First-principles data

According to r²SCAN, Li3NaCsCl5 in Pm has a hydrostatic piezoelectric coefficient dh of 25.9 pC/N, a max. piezoelectric shear coefficient d_shear of 85.7 pC/N and a max. thickness-shear k² of 33.6 %.
At the r²SCAN level, wurtzite CdTe in P63mc shows a hydrostatic piezoelectric coefficient dh of 0.7 pC/N, a lowest principal piezoelectric d coefficient (E ∥ polar axis) of -1.4 pC/N, a max. piezoelectric shear coefficient d_shear of 4.7 pC/N and a max. thickness-shear k² of 0.3 %.
At the r²SCAN level, Zr3GeO8 in I-42m shows a hydrostatic piezoelectric coefficient dh of 0.0 pC/N, a max. piezoelectric shear coefficient d_shear of 78.9 pC/N and a max. thickness-shear k² of 42.8 %.
At the r²SCAN level, LiLaTa2O7 in I-4m2 shows a hydrostatic piezoelectric coefficient dh of 0.0 pC/N, a max. piezoelectric shear coefficient d_shear of 5.1 pC/N and a max. thickness-shear k² of 0.2 %.
At the r²SCAN level, KHClF in Ima2 shows a hydrostatic piezoelectric coefficient dh of 5.6 pC/N, a lowest principal piezoelectric d coefficient (E ∥ polar axis) of -14.5 pC/N, a max. piezoelectric shear coefficient d_shear of 33.1 pC/N and a max. thickness-shear k² of 12.1 %.
According to r²SCAN+rVV10, zincblende MgSe has a hydrostatic piezoelectric coefficient dh of 0.0 pC/N, a max. piezoelectric shear coefficient d_shear of 9.5 pC/N and a max. thickness-shear k² of 3.8 %.
According to r²SCAN, ZnSrOS in P63mc has a hydrostatic piezoelectric coefficient dh of 1.1 pC/N, a lowest principal piezoelectric d coefficient (E ∥ polar axis) of -4.7 pC/N, a max. piezoelectric shear coefficient d_shear of 12.7 pC/N and a max. thickness-shear k² of 5.6 %.
According to r²SCAN, HoGa3(BO3)4 in R32 has a hydrostatic piezoelectric coefficient dh of 0.0 pC/N, a max. piezoelectric shear coefficient d_shear of 15.8 pC/N and a max. thickness-shear k² of 10.7 %.